Compound; Symmetry; Case; Functional; Remark; Result
low-density a-InGaZnO4 model with ρ = 5.24 g·cm⁻³; -; metal with a share of the trapped electrons at an O vacancy (charge 0); LAK ΔSCF on r2SCAN geometries; "not checked against measurements; a learned potential made the glass; some sites include a lasting rearrangement of the glass"; "In 3d core-level shift (CLS) averaged over 19 In sites and referenced to the mean In binding energy in the defect-free film -0.10 eV; lowest shift in In 3d core-electron binding energy (ΔCEBE) among 19 indium sites, measured from the indium mean in the defect-free film -0.72 eV; In 3d core-level shift (CLS) from the mean In 3d BE of the defect-free film, maximum across the 19 sites that are In 0.70 eV; In 3d binding energy shift scatter (1σ, 19 sites where the selected atom is In) 0.38 eV; mean In 3d core-level binding-energy shift over the 9 sites bonded to 3 O (relative to the In mean in the defect-free film) -0.07 eV; mean In 3d core-level binding-energy shift over the 9 sites bonded to 4 O (relative to the In mean in the defect-free film) -0.22 eV"
monoclinic P21/c Hf0.5Zr0.5O2 with 6.25% cation-site Gd doping and 1.56% of O sites vacant for charge compensation; -; in-plane lattice fixed to the polar phase's (001) plane at +1% biaxial strain, most stable orientation of this phase, one Hf15Zr15Gd2O63 special quasirandom structure; LDA; not checked against measurements; "smallest pseudocubic lattice constant 5.065 Å; bpc (apc ≤ bpc ≤ cpc) 5.216 Å; largest pseudocubic lattice parameter 5.265 Å"
gas-phase dissociative ionization e⁻ + nBu → 1-C4H8 + H⁺ + 2 e⁻; -; parent molecule: butyl radical; PBE0-D3(BJ)//ωB97X-D3(BJ); not checked against measurements; thermochemical threshold at 0 K 15.14 eV
zinc-blende AlAs; F-43m; Ta on Al's site; r2SCAN with HSE06 band edges; -; "zero-phonon line for hole capture in charge state 0 1.07 eV; structural relaxation energy after a defect of charge 0 captures a hole 0.16 eV; average phonon energy for hole capture in charge state 0 37 meV; lower-bound estimate of the Huang–Rhys parameter S for hole trapping in charge state 0 4.2; classical hole capture barrier from the configuration coordinate diagram (initial charge 0) 1.31 eV; PL band width W(300 K) for hole capture by the 0 state 0.23 eV"
interstitial K in amorphous Si2N2O; -; charge +1, Fermi level at the gap centre, ⟨lowest-energy site⟩ averaged over the simulation cells; r2SCAN+rVV10 on r2SCAN geometries; "not checked against measurements; a learned potential made the glass; the guest binds to a flaw of the glass in some cells; the glass settled further in some cells"; "incorporation energy with respect to bulk K -1.67 eV; E_sol vs. isolated K atom -2.58 eV"
gas-phase dissociation HfCp(NMe2)3 → HfCp(NMe2)2 + NMe2; -; -; B2GP-PLYP-D3(BJ)//ωB97X-D3(BJ); not checked against measurements; bond cleavage energy at 0 K 4.00 eV
the reaction CH* → C* + H* on Si-terminated PtSi(011) (axes b < a < c); -; -; rev-vdW-DF2; the surface itself rearranges; "C-H separation at the saddle point for the dissociating bond 1.95 Å; transition-state imaginary-mode wavenumber with immobile slab atoms, sign dropped 529 cm^-1; net QTAIM charge on the adsorbate in the transition state -1.59 e; zero-point vibrational energy correction to the forward reaction barrier -0.16 eV"
gaseous AlH2(CH3CH(CH3)O); -; -; PBE0-D3(BJ); -; "distance from the Al center to the coordinated O atom 1.687 Å; distance from the Al center to the coordinated H atom 1.584 Å; partial charge on the central Al from intrinsic atomic orbitals 0.96 e; Bader charge on the central Al 2.31 e"
ruthenium silicide (RuSi); Pm-3m; self-supporting film (orientation (110), thickness 0.21 nm), 1 ML thick; r2SCAN; magnetic here, unlike the bulk, perhaps spuriously; "largest local magnetic moment on any atom 1.24 μ_B; algebraically smallest magnetic moment on any atom (largest moment defined as positive) -0.05 μ_B; net total of the atom-resolved magnetic moments (2-atom cell) 1.19 μ_B"
amorphous InGaZnO_x (In/Ga/Zn molar ratio 5/1/3); -; "In atom (bonded to 6 O; 2.68 Å from the defect) at interstitial H (charge +1; as a hydroxyl; nearest metals In at 2.5 Å, In at 2.7 Å, Zn at 2.8 Å, In at 2.9 Å and In at 3.0 Å)"; LAK on r2SCAN geometries; "such values missed their lab check, which had only other elements; a learned potential made the glass"; nuclear quadrupole interaction constant C_Q(¹¹⁵In) 143 MHz
polar orthorhombic HfO2 (space group Pca2₁); -; (111) film, ε_biax = +3%, homogeneous ferroelectric switching with a tetragonal intermediate structure; r2SCAN+rVV10; "not checked against measurements; the tetragonal structure is no minimum here, so the path may pass by others"; "energy barrier to polarisation reversal, ΔEb 52.9 meV per formula unit; Ps along c (ΔP/2) 44.3 μC cm⁻²; out-of-plane spontaneous polarisation 25.0 μC cm⁻²"
an adlayer of atomic O on Si/Ti-terminated C54-TiSi2(131) (axes a < b < c); -; 1.11 nm² cell; harmonic free energies on RPBE//rev-vdW-DF2; "not checked against measurements; rough, and ignores reactions; a lower bound, as no denser layer was counted"; "coverage in equilibrium with 10 Pa of O2 at 200 °C 16.3 per nm²; coverage in equilibrium with 10 Pa of O2 at 300 °C 16.3 per nm²; coverage in equilibrium with 10 Pa of O2 at 400 °C 16.3 per nm²"
short-circuited ZrB2(0001)/Pca2_1-ZrO2(001)/ZrB2(0001) heterostructure with each electrode terminated by its B plane; -; thickness 8 cation planes, AlB2-structured ZrB2 strained in plane to the ferroelectric, atomically sharp interfaces, monodomain, polarization with respect to the cubic fluorite phase; r2SCAN+rVV10; the same calculation in HSE06 missed its lab check; "electron barrier height for polarization directed away from the interface 1.70 eV; conduction-band offset from the electrode Fermi level (P toward the interface) 1.84 eV; hole injection barrier at the electrode from which the polarization points away 2.76 eV; hole injection barrier at the electrode to which the polarization points 2.62 eV"
gas-phase dissociative electron attachment e⁻ + GeMe2I2 → GeMeI2⁻ + CH3; -; -; PBE0-D3(BJ)//ωB97X-D3(BJ); not checked against measurements; thermochemical threshold at 0 K 0.11 eV
Al3Pt2; P-3m1, no. 164; off-center substitutional Cl at the Pt site; PBEsol + defect scattering theory; not checked against measurements; orientationally averaged specific residual resistivity (dilute limit) 34.3 μΩ cm per at.%
amorphous Si3N4 with 4.3 NH2 and 4.3 NH per nm²; -; "trichloro(cyclopentadienyl)hafnium adsorbed on a full inhibitor layer of acetylacetone (enol) (bound by Hacac + NH2* → C5H7O2* + NH3; 3.4 per nm²), 1.16 nm² cell"; transition-state theory on r2SCAN+rVV10; "not checked against measurements; one patch of a glass that a learned potential made; the slab has a lower form; with estimated vibrations"; "Arrhenius activation energy for molecular desorption (250 °C) 1.13 eV; log10 of the pre-exponential for desorption of the adsorbed molecule without reaction, in s⁻¹, at 250 °C 20.7; base-10 logarithm of the rate constant for desorption of the intact molecule in s⁻¹ at 150 °C 7.2; base-10 logarithm of the rate constant for desorption of the intact molecule in s⁻¹ at 250 °C 9.8; base-10 logarithm of the rate constant for desorption of the intact molecule in s⁻¹ at 350 °C 11.5"